Simulation summary

Calculations on ScFe10Si2 in Immm with r2SCAN yield a magnetisation of 1.69 T and a spin polarisation at Fermi level of -17 %.

With r2SCAN+U, we obtain for bixbyite Ni2O3 a bulk modulus of 187 GPa.

With r2SCAN, we obtain for ScNi2Zn3 in P6/mmm a width of hyperbolic range of 0.00 eV and a mean interband ε2 from 800 to 2500 nm of 23.

With r2SCAN, we obtain for Ni4PdPt4 in I4/mmm an interband ε2 (0.5 eV) of 92, an interband ε2 (0.75 eV) of 52, an interband ε2 (1 eV) of 45, an interband ε2 (1.25 eV) of 40, an interband ε2 (1.5 eV) of 35 and an interband ε2 (2 eV) of 22.

With r2SCAN, we obtain for TaSn in P213 a field gradient Vzz (Ta) of 0.86 ×10²¹ V/m², a field gradient's asymmetry (Ta) of 0.00, a quadrupole coupling size (Ta) of 66.2 MHz, a highest NQR line (Ta) of 14.2 MHz, a field gradient Vzz (Sn) of -11.9 ×10²¹ V/m² and a field gradient's asymmetry (Sn) of 0.00.

Calculations on C18H22N2O4 in P-1 with r2SCAN+SOC yield a valence spin splitting of 0.00 meV, a valence spin splitting coefficient α of 0.00 eV Å, a conduction spin splitting of 0.00 meV and a conduction spin splitting coefficient α of 0.00 eV Å.

Calculations on Cu5Al2 in Cccm with r2SCAN yield an interband ε2 (3 eV) of 9.2 and an interband ε2 (5 eV) of 7.0.

Calculations on PmCuMgSe3 in P21/m with HSE06 (remark: 4f levels left out) yield a computed band gap of 1.46 eV.

With r2SCAN, we obtain for CsGeH3 in Pnma a hole mass (along c) of 0.97 m_e, a hole mass (along a) of 1.5 m_e and a hole mass (along b) of 1.8 m_e.

Calculations on Y2Pd2In in Immm with r2SCAN yield an interband ε2 (0.5 eV) of 49, an interband ε2 (0.75 eV) of 39, an interband ε2 (1 eV) of 29, an interband ε2 (1.25 eV) of 28, an interband ε2 (1.5 eV) of 22 and an interband ε2 (2 eV) of 12.

Calculations on KLiPbCl6 in P312 with r2SCAN+rVV10 shifted to the HSE06 gap yield an onset of direct absorption at 1 per μm of 2.92 eV, a computed onset above band gap of 0.06 eV, an onset of direct absorption at 10 per μm of 3.14 eV, a direct absorption at 589 nm of 0.00 per μm and an efficiency of an ideal solar cell 0.5 μm thick by direct absorption of 5.4 %.

With r2SCAN, we obtain for Mg14ZrZn in P-6m2 a mean Bader charge (Mg) of 0.59 e, a mean Bader charge (Zr) of -5.79 e and a mean Bader charge (Zn) of -2.25 e.

With r2SCAN, we obtain for Hf3Zr3FeAl2 in P-62m a quadrupole coupling size (Al) of 11.0 MHz and a highest NQR line (Al) of 3.31 MHz.

Calculations on C7H14CuN4S2 in P21 with r2SCAN+rVV10 shifted to the HSE06 gap yield a refractive index at 589 nm (along b) of 1.67, a refractive index at 589 nm (nearly perpendicular to the bc plane) of 1.80 and a refractive index at 589 nm (at 8° from c) of 1.96.

With r2SCAN, we obtain for SrVNiAs2 in I-4m2 a computed band gap of 0.00 eV.

Calculations on HfZrMoPt in F-43m with r2SCAN yield a volume of 18.0 Å³ per atom.

With r2SCAN, we obtain for Ba2PdAu3In4 in P-4m2 a formation energy of -0.66 eV per atom.

With r2SCAN+U, we obtain for Mg2Ni3O8 in C2/m a bulk modulus of 160 GPa.

Calculations on TlBiSnCl6 in P42nm with r2SCAN+rVV10 yield an energy above hull of 78 meV/atom, a cohesive energy of 2.97 eV/atom, a density of 4.15 g/cm³ and a formation energy with spin-orbit coupling of -1.097 eV/atom.

Calculations on AcAu2Br8 in I422 with r2SCAN+rVV10 yield a formation energy of -0.91 eV per atom.

Calculations on CaVSb2O8 in Cmmm with r2SCAN+U yield a mean spins with what they induce (V) of 1 μB.

Calculations on Li2AgSbS4 in I-4 with HSE06 yield a computed least direct gap of 2.48 eV, a computed band gap with spin-orbit coupling of 2.48 eV and a computed least direct gap with spin-orbit coupling of 2.48 eV.

With r2SCAN, we obtain for BaFePu2N4 in Cmcm a resistivity times mean free path along worst axis of 438 ×10⁻¹⁶ Ω m² and a spin polarisation of current of 100 %.

With r2SCAN, we obtain for Pd7Zn in Fm-3m (remark: metallic, and in good metals electrons carry most of the heat) an electronic thermal conductivity by Wiedemann Franz at 300 K of 69 W/(m K), a bulk over shear modulus of 3.51, a longitudinal sound speed of 4.64 km/s, a transverse sound speed of 2.11 km/s, a mean sound speed of 2.38 km/s, a Debye temperature of 289 K and a minimum lattice thermal conductivity of 0.82 W/(m K).